Q: What does LAK on r²SCAN geometries give for an O atom (bonded to 2 In and 2 Ga at 1.90 to 2.30 Å) in a-InGaZnO₄ (cooling rate 270 K/ps) (no defects, quench #7) (remark: such values missed their lab check; a learned potential made the glass)?
A: The C_Q(¹⁷O) is 1.20 MHz.